DFT results

When a neutral Fe monovacancy in FeCo₃Al₂ (P4/mmm, no. 123) (24-atom supercell) is calculated with r2SCAN meta-GGA, the density of states within about 0.4 eV of the Fermi energy is 0.537 states/eV per atom, the spin polarization near the Fermi level is -44.09 %, the total spin moment per cell is 16.16 μB and the maximum atom-resolved spin moment is 3.031 μB. We ran AM05 on a neutral Sc vacancy in ScCo2 (Fd-3m) (24-atom cell, Sc-rich) (remark: doubtful: it includes the strain energy of another functional's geometry) and found that its defect formation enthalpy ΔH_f is 3.18 eV. When an Ag-for-Co substitution (next to 1 Co, 2 Fe, 7 Ni and 2 Pd) in Fe₃Co₃PdNi₉ (Pm, no. 6) (1-in-6 replacement) is calculated with r2SCAN meta-GGA, the density of states within about 0.4 eV of the Fermi energy is 0.768 states/eV per atom, the spin polarization near the Fermi level is -65.66 %, the total spin moment per cell is 40.24 μB and the maximum atom-resolved spin moment is 3.142 μB. We ran N12 on a Ge-for-Sb substitution in Y₃Sb₂S (P3̄m1, no. 164) (1-in-8 replacement) and found that its density of states within about 0.4 eV of the Fermi energy is 0.291 states/eV per atom. We ran DFT (PBEsol) on Sc₂Ir (Fd3̄m, no. 227) and found that its density of states within about 0.4 eV of the Fermi energy is 0.795 states/eV per atom. We ran r2SCAN meta-GGA on AuCu₃In (Imma, no. 74) and found that its calculated bandgap is 0.00 eV. When LaCrS₃ (Pnma, no. 62) is calculated with HSE06 hybrid DFT, the calculated bandgap is 0.70 eV. We ran r2SCAN meta-GGA on a neutral P interstitial in Ag₈P (I4/mmm, no. 139) (27-atom supercell, Ag-rich conditions) (remark: doubtful: the cell, or its vacuum, may be too small for this result) and found that its defect formation enthalpy ΔH_f is -0.03 eV. We ran v2-sregTM on a Sn-for-Ti substitution (next to 3 C and 3 N) in Ti₂Mo₂CN₃ (P3m1, no. 156) (1-in-8 replacement) and found that its maximum atom-resolved spin moment is 0.166 μB. We ran r2SCAN meta-GGA on a neutral Au-on-Zn antisite in NiAu2Zn (P4/mmm) (32-atom cell) and found that its mean radial displacement of the defect's first coordination shell (positive outward) is 0.044 Å and its largest displacement of a host atom is 0.072 Å. When Fe₁₁Si₅ (Pm3̄m, no. 221) is calculated with DFT-LDA, the density of states within about 0.4 eV of the Fermi energy is 0.818 states/eV per atom and the maximum atom-resolved spin moment is 2.702 μB. We ran HSE06 hybrid DFT on a SrMgZn₂Ge₂(112̄0) slab (P3̄m1, no. 164) (6.4 Å slab) and found that its density of states within about 0.2 eV of the Fermi energy is 0.362 states/eV per atom.